Crystal; Symmetry; Case; Theory; Calculated energy gap [eV]
SrAgAl2Si; Imm2; -; HISS+SOC; 0.00
MoNiAu2; P4mm; (110) surface, 5.8 Å film; HSE12; 0.00
IrSi; P21/c; (010) surface, 11.4 Å film; HISS; 0.00
CdGeAsP; I212121; -; hybrid DFT (HSE06); 1.08
Ca4YIn5; P4/mmm; -; SOGGA; 0.00
Li2GeF6; P42/mnm; -; hybrid DFT (HSE06); 8.80
(110) ZrTa2NbN4 surface; P4mm; 11.0 Å thick; hybrid DFT (HSE06); 0.00
Zr2AuB2; Cmmm; -; r2SCAN+SOC; 0.00
KZnP; -; (11-20) slab, about 10 Å thick, orientation given in the ordered crystal's axes, with cesium in place of the outermost potassium; DFT (r2SCAN); 1.47
Ti2ZnAl; P4/mmm; (110) surface, 9.9 Å film; DFT-LDA; 0.00
BaMgY2O5; Immm; -; hybrid DFT (HSE06); 4.51
(11-20) Ba2Pt6AlP surface; R-3m; 13.1 Å thick; hybrid DFT (HSE06); 0.00
(100) CaPt2GeSi surface; P4/nmm; 10.6 Å thick; hybrid DFT (HSE06); 0.00
Sr2CaBN3; P4/mmm; -; HISS; 2.12
(10-10) NiGaF6 surface; R-3; 4.2 Å thick; hybrid DFT (HSE06); 3.39
In2SbAsSn2S2; Pm; -; hybrid DFT (HSE06); 0.00
Sr2MgIn2; P4/mbm; -; DFT (r2SCAN); 0.00
(110) Nb2MoZn surface; P4/mmm; 11.5 Å thick; hybrid DFT (HSE06); 0.00
Co2AsPS2; Pm; -; HLE16; 0.00
MnCr2WO8; Cmmm; -; HLE17; 0.00
(100) Ba2Cu2O3 surface; C2/m; 12.9 Å thick; r2SCAN+D4; 2.10
antiperovskite Sr3SnO; -; -; hybrid DFT (HSE06); 0.23
YCuSe2; P3m1; -; DD-RSH-CAM; 2.22
MoAlSb; I4mm; (100) surface, 8.6 Å film; DFT-LDA; 0.00